r2SCAN run on Cu in Fm-3m, Mo on Cu's site at the intrinsic stacking fault on (111) (remark: not checked against measurements) finished: segregation energy (on the site nearest the fault plane, negative if bound) = 0.066 eV, segregation energy (on the lowest site near the fault, negative if bound) = -0.015 eV
r2SCAN with HSE06 band edges + a polaron self-interaction correction run on tetragonal perovskite BaTiO₃, Zn_Ti (remark: the perfect host is probably unstable at 0 K; a charge may not be stable) finished: zero phonon line (electron capture at charge -1) = 2.94 eV, relaxation energy (electron capture at charge -1) = 0.85 eV, mean phonon energy (electron capture at charge -1) = 55 meV, lower bound on the Huang Rhys factor (electron capture at charge -1) = 15.5, classical barrier to nonradiative capture (electron capture at charge -1) = 1.27 eV, emission width at 300 K (electron capture at charge -1) = 0.58 eV
r2SCAN run on monoclinic HfO2 in P21/c, N on O's site next to interstitial H, charge +2, at a 3-fold site of O, C1 symmetry, local vibrational mode: the 3rd highest of 3, mainly a stretch of O-N (remark: its lab check passed, but had no case like this) finished: isotope shift of the harmonic wavenumber (D in place of the defect's H) = -7.6 cm-1, harmonic H/D wavenumber ratio (D in place of the defect's H) = 1.009, isotope shift of the harmonic wavenumber (¹⁵N in place of ¹⁴N at the defect's N) = -13.9 cm-1, isotope shift of the harmonic wavenumber (¹⁸O in place of ¹⁶O at an O 1.49 Å from the defect's N) = -17.1 cm-1
rev-vdW-DF2//r2SCAN+rVV10 run on non-crystalline Si₃N₄ with 4.3 surface NH₂ and 4.3 surface NH per square nanometer, reaction N-H* + Hf(OiPr)4 → N-Hf(OiPr)3* + iPrOH (Hf(OiPr)4 = tetraisopropoxohafnium), A = 2.33 nm² per cell (remark: r2SCAN+rVV10 missed its lab check on barriers; its edge-sharing tetrahedra may be unusually reactive; one patch of a glass that a learned potential made; the slab has a lower form) finished: activation barrier (from the adsorbed state) = 0.85 eV, transition-state energy (relative to the separated reactants) = -0.87 eV
LAK on r2SCAN geometries run on amorphous In-Ga-Zn-O (In:Ga:Zn = 5:1:3), Ga atom (neighbours O at 1.82, 1.83 and 1.86 Å; nearest metal Zn at 2.84 Å; 1.65 Å from the defect) with the most spin in its sphere at an O vacancy (charge +1; the missing O was bonded to 1 In, 1 Ga and 1 Zn; nearest metals Ga at 1.6 Å, Zn at 1.7 Å, In at 2.3 Å, Zn at 3.4 Å and In at 3.5 Å) (remark: not checked against measurements; a learned potential made the glass; it may ionize in a larger cell; the isotropic part lacks core polarization; this form is never the stable one in HSE06) finished: isotropic ⁶⁹Ga hyperfine coupling = 1181 MHz, principal ⁶⁹Ga hyperfine value (smallest in size) = 1115 MHz, principal ⁶⁹Ga hyperfine value (middle in size) = 1116 MHz, principal ⁶⁹Ga hyperfine value (largest in size) = 1313 MHz
RPBE ΔSCF on r2SCAN+rVV10 geometries run on clean W(110), O atom (bonded to C, and to 2 W of the surface; one of 2 alike) of intact adsorbed Mo(CO)6, at a coverage of 0.88/nm² (remark: not checked against measurements; at best metastable, as a reacted form is lower) finished: core-level O 1s binding-energy shift (relative to O bonded to C in gaseous hexacarbonylmolybdenum, after adding the adsorbate-free surface's work function) = -3.47 eV
r2SCAN+rVV10 run on porous organosilicate glass (SiCOH) with a CH3:Si ratio of 2:3 (Si₂₇C₁₈O₄₅H₅₄ model), one Ne atom, at the transition state in the bottleneck of one simulation cell, centered 2.69 Å from the nearest atom of the unperturbed glass, shortest contact Ne···H 2.71 Å (remark: the glass is a bond-switching model; a lower path may be missing; the top is approximate, as no saddle converged) finished: harmonic wavenumber of the guest with the glass held still (highest mode) = 30 cm-1
ωB97M-V//ωB97X-D3(BJ) run on gaseous W(CO)2(N2), name: dicarbonyl(dinitrogen)tungsten finished: electronic energy of the triplet relative to the singlet = 0.33 eV
r2SCAN+rVV10 run on MoCl5 adsorbed on dried amorphous SiO2, with strained, exposed Si and 1.4 free OH per nm², coverage 0.69 per nm², intact (remark: this method missed its lab check; one small patch, and a learned potential made the glass; the surface is metastable, as it has a lower form; at best metastable, as a reacted form is lower in r2SCAN+rVV10) finished: adsorption energy (negative if bound) = -0.96 eV
binary-encounter-Bethe (BEB) theory on Hartree-Fock orbitals with an ωB97M-V threshold run on gaseous Ru(allyl)Cl(CO)2, name: (allyl)dicarbonylchlororuthenium (remark: not checked against measurements; Hartree-Fock's electronic state may differ from DFT's) finished: total electron-impact ionization cross section at 70 eV = 19.8 Å², total electron-impact ionization cross section at 100 eV = 19.7 Å², total electron-impact ionization cross section at 200 eV = 16.1 Å², total electron-impact ionization cross section at 500 eV = 9.74 Å², total electron-impact ionization cross section at 1000 eV = 5.97 Å²
PBEsol ΔSCF on r2SCAN geometries run on hexagonal GaN, P_N-Fᵢ pair, charge +3, atom: P with 2 N at 1.71 to 1.79 Å and 3 Ga at 2.15 to 2.59 Å, part of the defect (remark: such values missed their lab check, which had only other elements) finished: core-level P 2p binding-energy shift (relative to P on Ga's site at charge +2) = -2.43 eV
HISS run on an O vacancy near the interface of amorphous SiO2 on amorphous InGaZnO4, 5.6 Å into the amorphous SiO2 from interface 2, at a site bonded to 2 Si (remark: one site in one model; one charge is only metastable; not converged with the cell's size; the same calculation in HSE06 missed its lab check) finished: transition level above valence band of amorphous InGaZnO4 (+2/+1) = 4.75 eV
ωB97M-V/SMD//B3LYP-D4 run on Si–N bond cleavage in the silicon oxynitride cluster model Si(NHSiH₃)(OSiH₃)(OH)-NHSiH₃ by HF in aqueous solution, associative attack at 1 molar etchant, with 3 more water molecules included explicitly (remark: this method missed its lab check) finished: electronic energy of the reactant complex relative to the separated reactants = -25.7 kJ/mol, electronic energy of the first transition state relative to the separated reactants (Si-F forms) = -14.4 kJ/mol, electronic energy of the first intermediate relative to the separated reactants (adduct) = -76.3 kJ/mol, electronic energy of the second intermediate relative to the separated reactants (adduct) = -78.5 kJ/mol, electronic energy of the second transition state relative to the separated reactants (Si-N breaks) = -65.1 kJ/mol, electronic energy of the product complex relative to the separated reactants = -71.8 kJ/mol
harmonic transition-state theory on rev-vdW-DF2 run on reaction AlH2(EtCp)* → AlH2* + (EtCp)* on Al/Co-terminated CoAl(110) (remark: this method missed its lab check on barriers; the saddle has no imaginary mode on a rigid slab) finished: log10 of the forward rate constant in s⁻¹ (200 °C) = 6.7, log10 of the forward rate constant in s⁻¹ (300 °C) = 7.8, log10 of the forward rate constant in s⁻¹ (400 °C) = 8.7, log10 of the backward rate constant in s⁻¹ (300 °C, per site at unit coverages) = 7.6, log10 of the reaction probability per collision from the gas (300 °C) = 0.0
PBE0-D3(BJ) run on the gas-phase reaction Nb(SiH3)F4 → NbF4 + SiH3 (remark: not checked against measurements) finished: bond dissociation enthalpy at 298 K = 170.3 kJ/mol, reaction entropy at 298 K and 1 bar = 144 J/(mol K)
rev-vdW-DF2 run on O₂/Ir(111) with 1.9 EtCp nm⁻² preadsorbed, in-plane cell area 1.61 nm² finished: shortest bond from adsorbate O to surface Ir = 1.99 Å, O-O bond length within the adsorbate = 1.44 Å
r2SCAN ΔSCF run on rutile GeO₂ in No. 136, As_Ge-V_Ge pair, charge -3, atom: O with 2 Ge at 1.75 to 1.76 Å, 2.0 Å from the defect (remark: such values missed their lab check) finished: core-level O 1s binding-energy shift (relative to the perfect crystal) = -2.64 eV, initial-state part of the O 1s shift (relative to the perfect crystal) = -2.84 eV, final-state (screening) part of the O 1s shift (relative to the perfect crystal) = 0.20 eV
r2SCAN+rVV10 run on zinc blende Ga0.75Sc0.25N with Y on 16.7% of the cation sites, stress-free, one quasi-random Ga28Sc12Y8N48 cell finished: mean Bader charge of Ga = 1.60 e, mean Bader charge of Sc = 1.87 e, mean Bader charge of Y = 1.96 e, mean Bader charge of N = -1.73 e
scalar-relativistic r2SCAN run on isolated O⁰–Rb⁰ atom pair, lowest state found, impact parameter b = 0, vs. E_cm (remark: not checked against measurements) finished: distance of closest approach (at 1 eV) = 1.557 Å, distance of closest approach (at 3 eV) = 1.460 Å, distance of closest approach (at 10 eV) = 1.273 Å, distance of closest approach (at 30 eV) = 1.070 Å, distance of closest approach (at 100 eV) = 0.846 Å, distance of closest approach (at 300 eV) = 0.639 Å
r2SCAN run on In2O3 (Ia-3) with Sn on 3.12% of the In sites (9.5×10²⁰ cm⁻³), periodic array of neutral dopants, site beside 6 O, at the undoped r2SCAN lattice, a competing form, moved to the site beside 6 O, site symmetry 2 (remark: not checked against measurements) finished: energy relative to the preferred form with site symmetry -3 = 0.070 eV, mean nearest-neighbor distance of Sn = 2.107 Å, shortest nearest-neighbor distance of Sn = 2.064 Å, longest nearest-neighbor distance of Sn = 2.147 Å, displacement of Sn from the lattice site = 0.01 Å
PBEsol on HSE06 geometries run on diamond cubic Si in No. 227, Be_Si, q = -1, S = 1/2, approximately C_3v symmetry (remark: probably depends on the cell's size) finished: net spin on all the Be atoms = 0.07 electrons, net spin on all the Si atoms = 0.93 electrons
r2SCAN run on low-density amorphous InGaZnO₄ (5.53 g/cm³), Ga atom (bonded to 5 O; 3.85 Å from the defect) at an O vacancy holding one H (charge -1; as H on metal; the missing O was bonded to 1 In, 1 Ga and 2 Zn; nearest metals Zn at 1.9 Å, Ga at 1.9 Å, In at 2.3 Å, Zn at 2.4 Å and Ga at 3.5 Å) (remark: such values missed their lab check; a learned potential made the glass; it may ionize in a larger cell; metals trap two of the electrons, and in HSE06 such forms are almost never as stable as charge +1) finished: quadrupole coupling C_Q of ⁷¹Ga = 8.5 MHz, field-gradient asymmetry η = 0.22
r2SCAN-D4//PBE0-D3(BJ) run on gas-phase reaction LaCl2(OSiMe3) → LaCl2 + OSiMe3 (remark: not checked against measurements) finished: bond dissociation enthalpy at 298 K = 539.3 kJ/mol
r2SCAN run on O_N in an amorphous-ZrO₂ stack between TiN(001) electrodes carrying 5.2×10¹⁴ additional O per cm², electrode surface layer at interface 1, local coordination 5×Ti, areal concentration 8.6×10¹³ cm⁻² (remark: one site in one model; only its sign was checked against measurements) finished: shift of the electron barrier (positive if the effective work function rises) = -0.03 eV